Compound; System; Theory; Remark; Result
amorphous SiO2 with 4.1 OH per nm²; "N atom (in C6H20AlN3; bonded to H, 2 C and Al; donating an H bond to O) of reacted Al(NMe2)3 (turned into C6H20AlN3 (with H2 from the slab, on O)), coverage 0.69 per nm²"; r²SCAN+rVV10; "one small patch, and a learned potential made the glass; the surface is metastable, as it has a lower form; other products may be lower"; "N–H bond length 1.06 Å; N–C bond length 1.48 Å; N–Al bond length 1.94 Å; H···A contact length of the donated hydrogen bond (A = O) 1.60 Å; height above the topmost non-hydrogen atom of the adsorbate-free surface 1.5 Å"
dissociation of gaseous PH2Cl⁺ into PHCl and H⁺; -; ωB97M-V//ωB97X-D3(BJ); not checked against measurements; dissociation energy at 0 K 7.06 eV